Simulation summary

When an O vacancy with added H and F near the interface of nitrided SiO2 on the polar faces of 4H-SiC (0.9 Å into the amorphous SiO2 from interface 1, the Si face, (0001), of 4H-SiC against nitrided SiO2) is calculated with HSE (remark: one site in one model), the net spin polarization N↑ − N↓ in charge state +2 is 0.00 μB. We ran HSE on a Si vacancy near the interface of SiO2 on Si(111) (8.0 Å into the Si from interface 1, at a site bonded to 4 Si) (remark: one site in one model) and found that its net spin polarization N↑ − N↓ in charge state 0 is 0.00 μB and its nearest Si–Si spacing across the vacancy for q = 0 is 2.81 Å.